Calculated properties

Calculations on the ligand transfer Cl* + Zn(C2H5)2 → C2H5* + ZnCl(C2H5), which hands C2H5 to a top Ga atom (originally bonded to 3 N and 2 Cl) on GaN(0001) with 3 Cl per 4 outermost Ga atoms (lateral cell area of 1.05 nm²) with transition-state theory on r²SCAN+rVV10 (remark: this method missed its lab check on barriers; the polar slab has an unscreened field) yield a log10 of the rate constant of crossing the barrier in s⁻¹ (from the start of the path, 150 °C) of 1.1, a log10 of the rate constant of crossing the barrier in s⁻¹ (from the start of the path, 250 °C) of 2.9 and a log10 of the rate constant of crossing the barrier in s⁻¹ (from the start of the path, 350 °C) of 4.2. Calculations on the metathesis reaction AlH(CH₃)Cl + SiH₄ → AlH₂Cl + SiH₃CH₃ in the gas phase with ωB97X-D3(BJ) yield a Al-C distance (reacting bond in the first reactant) of 1.94 Å, a Al-C Mayer bond order (reacting bond in the first reactant) of 1.10, a Hirshfeld charge on the Al in the first reactant of 0.55 e, a Si-H distance (reacting bond in the second reactant) of 1.48 Å, a Si-H Mayer bond order (reacting bond in the second reactant) of 0.96 and a Hirshfeld charge on the Si in the second reactant of 0.29 e. Calculations on CH₂OH adsorbed on F-precovered Rh(111) with 11.9 F atoms per nm² (simulation cell of 1.01 nm² in the surface plane) with rev-vdW-DF2 (remark: includes a transfer of charge that depends on the cell, and is probably overstated) yield a C-H bond length within the adsorbate of 1.09 Å, a C-O bond length within the adsorbate of 1.28 Å and a O-H bond length within the adsorbate of 1.01 Å. Calculations on AlAs:Be (F-43m, [Be] = 1.4×10²¹ cm⁻³, 6.25% of the Al sublattice) (neutral dopants in a periodic supercell, undoped r2SCAN lattice parameters) with r2SCAN meta-GGA (remark: the same calculation in HSE06 missed its lab check) yield a change from spin-orbit coupling in the optical effective mass (undoped host with as many holes in rigid bands) of 22 %. Calculations on N/1T-ZrS₂ monolayer (single adatom) with r²SCAN+rVV10 (remark: may depend on the cell and k-mesh) yield a distance to the nearest S atom (at the easiest hop's saddle) of 1.59 Å, a height above the clean surface's outermost atom (at the easiest hop's saddle) of 1.48 Å, a Bader charge (at the easiest hop's saddle) of -0.75 e and a magnitude of its Hirshfeld spin moment (at the easiest hop's saddle) of 1.23 μB. Calculations on Zn₂SnO₄ (P₄₁₂₂) with Hf at 1.5×10²¹ cm⁻³ on 6.25% of Zn sites (periodic neutral impurity centers of point group 2, first coordination shell of 6 O, pristine r2SCAN lattice vectors, non-SOC calculation) with HSE06 on r²SCAN geometries (remark: not checked against measurements; another form is close in energy, and other methods may prefer it) yield a shift of the valence band edge on doping (aligned at the host's cores) of -0.102 eV, a spectral weight kept by the valence band edge of 83 %, a share of the valence band edge on Hf of 0.2 %, a shift of the conduction band edge on doping (aligned at the host's cores) of -0.337 eV, a spectral weight kept by the conduction band edge of 99 % and a share of the conduction band edge on Hf of 1.2 %. Calculations on N₂H₄ adsorbed on a bare In₀.₅Ga₀.₅As(110) slab (adsorbed without dissociation, 0.69/nm²) with r²SCAN+rVV10 (remark: the alloy is an ordered stand-in) yield a shortest bond from adsorbate N to surface Ga of 2.10 Å, a largest change in N-N bond length on adsorption of 0.022 Å and a largest change in N-H bond length on adsorption of 0.015 Å. Calculations on the reaction Cl(g) + H* → HCl(g) (abstraction by a radical) at a surface C atom on H-terminated 4H-SiC(000-1) (periodic cell with a 0.98 nm² cross section) with HSE06-D3(BJ)//r²SCAN+rVV10 (remark: its k-points omit Γ, so the gap may be too wide) yield a theoretical gap of the thin slab with its surface states (before the step) of 3.82 eV, a highest occupied level of the slab (before the step, relative to vacuum) of -4.52 eV, a lowest unoccupied level of the slab (before the step, relative to vacuum) of -0.71 eV, a theoretical gap of the thin slab with its surface states (after the step, with any gaseous product gone) of 1.93 eV, a highest occupied level of the slab (after the step, with any gaseous product gone, relative to vacuum) of -4.64 eV and a lowest unoccupied level of the slab (after the step, with any gaseous product gone, relative to vacuum) of -2.71 eV. With ωB97M-V/SMD//B3LYP-D4, we obtain for Si–O bond scission of Si(OH)₂–O by H₃PO₄ together with the H₃O⁺ cation in water, cyclic Si(OH)₂O(SiH₂O)₂ (cluster model for strained SiO₂) (with 3 extra water molecules treated explicitly, 1 mol L⁻¹ preassembled etchant, via an associative pathway) (remark: this method missed its lab check) a gas-phase electronic part of the Gibbs energy barrier at 25 °C of -28.4 kJ/mol, a continuum solvation part of the Gibbs energy barrier at 25 °C of 33.9 kJ/mol, a zero-point part of the Gibbs energy barrier at 25 °C of 5.7 kJ/mol, a thermal enthalpy part of the Gibbs energy barrier at 25 °C of -1.7 kJ/mol and an entropic (-TΔS) part of the Gibbs energy barrier at 25 °C of 62.0 kJ/mol. Calculations on a 3-atom Bi cluster on bare InP(110) (unreacted with the surface) with DFT (PBEsol) (remark: the same calculation in r2SCAN+rVV10 missed its lab check) yield an energy of the heaped or upright form less the flat-lying form of 0.68 eV. With r²SCAN+rVV10//rev-vdW-DF2, we obtain for AlClI(ads) on Ni₂Al₃(10-11) with Al termination (remark: the same calculation in rev-vdW-DF2 missed its lab check) a formation energy (against Al(s), HCl(g), HI(g) and H2(g)) of -3.52 eV. Calculations on anatase TiO₂ co-doped with 1 Ga and 1 V on Ti sites per 16 formula units (most stable of the configurations tested, unstressed) with DFT (PBEsol) (remark: the same calculation in r2SCAN+rVV10 missed its lab check; these methods wrongly put other TiO2 phases below rutile) yield an energy relative to the rutile phase of -37.2 meV per formula unit. With r2SCAN meta-GGA, we obtain for a Ga atom (bonded to 4 O; 3.16 Å from the defect) at interstitial H (charge -1; as H on metal; nearest metals In at 1.8 Å, Ga at 1.9 Å, Ga at 2.7 Å, Ga at 3.2 Å and In at 3.2 Å) in amorphous In-Ga-Zn oxide (In:Ga:Zn = 2:1:1) (remark: not checked against measurements; a learned potential made the glass; the structure isn't a minimum in HSE06; usually not the lowest form at this charge; includes a lasting rearrangement of the glass; without the cell's charged background, about 0.2 eV higher per unit of positive charge; with the core hole its sign may differ) an initial-state Ga 1s binding-energy shift (relative to its element's mean in the defect-free film) of 0.09 eV and an initial-state Ga 1s binding-energy shift (relative to the same atom without the defect) of -0.14 eV. Calculations on Ru(acac)3 adsorbed on Ru(10-15) precovered with 10.6 B per nm² (1.69 nm² cell, acac: acetylacetonate) with rev-vdW-DF2 (remark: the surface itself rearranges; the program warned about an electronic state; the search may have missed a lower arrangement of the layer) yield a shortest bond from adsorbate C to surface Ru of 2.15 Å, a shortest bond from adsorbate O to surface Ru of 2.15 Å, a longest C-C bond length within the adsorbate of 1.51 Å, a longest Ru-O bond length within the adsorbate of 2.04 Å and a longest C-O bond length within the adsorbate of 1.39 Å. With optB88-vdW//rev-vdW-DF2, we obtain for the decomposition of SiF₃CH₃* into SiF₂CH₃* and F* over Si/Ti-terminated TiSi₂(131) in the C54 phase (lattice constants ordered a < b < c) (remark: not checked against measurements) a reaction energy (each species adsorbed separately) of -0.98 eV. With r²SCAN+rVV10, we obtain for WF6 adsorbed on fluorinated rutile GeO2(110), with 5.6 terminal F and 5.6 bridging F per nm² (coverage 0.93 per nm², intact) a shortest nonbonded distance from adsorbate W to surface F of 3.50 Å and a largest change in W-F bond length on adsorption of 0.006 Å.